First-principles data

* GaAlAs₂ [P1], neutral vacant aluminum site (Va_Al) (site 3 of 3), supercell size: 24 atoms: DFT (PBE) (remark: doubtful) cell spin magnetic moment 0.164 μ_B, maximum site-projected spin moment 0.036 μ_B
* Zn₂SnGeO₆ [R3], indium atom occupying a germanium lattice site (In_Ge), 1/4 substitution: WC (remark: doubtful) cell spin magnetic moment 0.001 μ_B, maximum site-projected spin moment 0.000 μ_B
* W₂Mo₂S₃Se₅ [P3m1], vanadium atom occupying a molybdenum lattice site (site 1 of 2), 1/6 substitution: PBE+D3(BJ) (remark: doubtful) cell spin magnetic moment 0.227 μ_B, maximum site-projected spin moment 0.061 μ_B
* WZ indium(III) phosphide, neutral vacant phosphorus site (Va_P), supercell size: 36 atoms: TASK (remark: doubtful) cell spin magnetic moment 0.500 μ_B, maximum site-projected spin moment 0.042 μ_B
* Si₃GeO₈ [Cmmm], bismuth atom occupying a silicon lattice site (Bi_Si) (site 2 of 2), 1/6 substitution: mBJ cell spin magnetic moment 1 μ_B, maximum site-projected spin moment 0.213 μ_B
* MgZn5O6 [Cm], neutral Zn vacancy (site 4 of 5), 24-atom cell: DFT (PBE) cell spin magnetic moment 1.968 μ_B, maximum site-projected spin moment 0.335 μ_B
* WMo2S2Se4, neutral W-on-Se antisite (next to 1 Mo and 2 W) in a sheet, 27-atom cell: revPBE cell spin magnetic moment 2 μ_B, maximum site-projected spin moment 1.069 μ_B
* monoclinic GaAlO₃, nitrogen atom occupying an oxygen lattice site (N_O) (next to 3 Al and 1 Ga), 8.33% N doping: DFT (PBE) cell spin magnetic moment 1 μ_B, maximum site-projected spin moment 0.455 μ_B